At the r²SCAN+rVV10 level, a parallel bilayer of BN with its upper layer shifted 5/12 of the cell's long diagonal from Ab Ab stacking (sites lettered from the bottom, anions in capitals, Ab Bc is at 1/3) (remark: not checked against measurements) shows an energy relative to Ab Bc stacking of 2.49 meV per unit cell, an interlayer spacing between the facing atomic planes of 3.313 Å and an electrostatic potential step (vacuum above minus below) of 78.8 mV.